Computed values

We ran r2SCAN on AgCu9 (space group P4/m) and found that its cell length a is 5.777 Å and its cell parameter along the c axis is 3.609 Å.
We ran PBEsol on ZnInGa (space group C2/m) and found that its cell length a is 9.762 Å, its length of lattice vector b is 3.985 Å, its cell parameter along the c axis is 7.236 Å, its D_calc is 7.164 g/cc, its nearest-neighbor distance averaged over all atoms is 2.650 Å and its conventional unit cell angle β is 124.6 deg.
When MgAl2Se4 (space group I-42m) is calculated with PBEsol, the cell length a is 5.432 Å and the cell parameter along the c axis is 11.73 Å.
When In2GaP3 (space group P21) is calculated with r2SCAN, the cell length a is 4.049 Å, the length of lattice vector b is 6.672 Å and the cell parameter along the c axis is 10.77 Å.